Formula  Symmetry  Case  Method  Remark  Result
Mg4S2SeTe  Pm  -  DFT (PBEsol)  -  orientationally averaged effective hole mass (harmonic average) 0.540 m_0; polycrystalline shear modulus in the Voigt-Reuss-Hill approximation 14.58 GPa; VRH Young's modulus 39.72 GPa; ω_max(Γ) of the simulation cell 350.2 cm^-1; Poisson's ratio (Hill) 0.362; aggregate compressional wave velocity VP 4.775 km/s
Zn3SSeTe  Imm2  -  DFT (r2SCAN)  -  orientationally averaged effective hole mass (harmonic average) 0.293 m_0
InIrMgZr  F-43m  -  DFT (r2SCAN)  -  orientationally averaged effective hole mass (harmonic average) 0.544 m_0
Al2InN4Sc  R-3m  -  r²SCAN+rVV10  -  orientationally averaged effective hole mass (harmonic average) 0.694 m_0
InO8Rh2ScZn2  C2/m  -  AM05  -  orientationally averaged effective hole mass (harmonic average) 1.766 m_0
Br6GePbTl2  R3  -  BLYP  -  orientationally averaged effective hole mass (harmonic average) 0.560 m_0
B2MgN4Na2Zn  C222  -  DFT (r2SCAN)  -  orientationally averaged effective hole mass (harmonic average) 1.266 m_0; ω_max(Γ) of the simulation cell 1729 cm^-1
B7NP6  I-4m2  -  GFN1-xTB (tight binding)  -  orientationally averaged effective hole mass (harmonic average) 0.302 m_0
CuBSSe  Cc  -  PBEsol+U  -  orientationally averaged effective hole mass (harmonic average) 0.324 m_0; polycrystalline shear modulus in the Voigt-Reuss-Hill approximation 55.58 GPa; VRH Young's modulus 142.1 GPa; Poisson's ratio (Hill) 0.279; aggregate compressional wave velocity VP 6.007 km/s
KCdClBr2  P21/m  -  r²SCAN+D3(BJ)-ATM  doubtful  orientationally averaged effective hole mass (harmonic average) 2.814 m_0
Mg3S4Sr  Cmmm  -  BEEF-vdW  -  orientationally averaged effective hole mass (harmonic average) 0.573 m_0; polycrystalline shear modulus in the Voigt-Reuss-Hill approximation 40.55 GPa; VRH Young's modulus 100.6 GPa; Poisson's ratio (Hill) 0.240; aggregate compressional wave velocity VP 6.365 km/s
monocalcium aluminate  Cmcm  -  DFT (PBEsol)  -  orientationally averaged effective hole mass (harmonic average) 1.092 m_0; polycrystalline shear modulus in the Voigt-Reuss-Hill approximation 117.3 GPa; VRH Young's modulus 291.9 GPa; Poisson's ratio (Hill) 0.244; aggregate compressional wave velocity VP 9.367 km/s
N2Sn2Sr  R-3m  -  r²SCAN+rVV10  -  orientationally averaged effective hole mass (harmonic average) 0.347 m_0
aluminum niobate  F-43m  -  DFT (r2SCAN)  doubtful  orientationally averaged effective hole mass (harmonic average) 2.323 m_0
cubic perovskite CsF3Hg  -  -3.6% biaxial strain in the (111) plane, other dimensions held  DFT (r2SCAN)  doubtful  orientationally averaged effective hole mass (harmonic average) 0.817 m_0
AlCaRhZr  F-43m  -  TASK  doubtful  orientationally averaged effective hole mass (harmonic average) 0.742 m_0
yttrium tantalate  Cmc21  -  DFT (r2SCAN)  doubtful  orientationally averaged effective hole mass (harmonic average) 2.113 m_0
Al2AsB3P4  R3m  -  r²SCAN+D3(BJ)  -  orientationally averaged effective hole mass (harmonic average) 0.397 m_0
AuBr2Cs3  I4/mmm  -  mBEEF  -  orientationally averaged effective hole mass (harmonic average) 1.185 m_0
PbSb2O6-type calcium metaantimonate  -  -  rev-vdW-DF2  -  orientationally averaged effective hole mass (harmonic average) 3.206 m_0
As2In3PTe3Zn3  Cm  -  DFT (r2SCAN)  -  orientationally averaged effective hole mass (harmonic average) 0.484 m_0; ω_max(Γ) of the simulation cell 316.6 cm^-1; alloy formation enthalpy from the R3m parent compounds ZnInAsTe and ZnInPTe -0.001 meV/atom
PtSn2S3Se3  P3m1  -  DFT (r2SCAN)  -  orientationally averaged effective hole mass (harmonic average) 1.231 m_0
InN4Sc2Y  I4/mmm  -  DFT (r2SCAN)  doubtful: two programs disagree under PBEsol  orientationally averaged effective hole mass (harmonic average) 0.537 m_0
AgGa3P2Se2  P-4m2  -  vdW-DF3-opt1  -  orientationally averaged effective hole mass (harmonic average) 0.151 m_0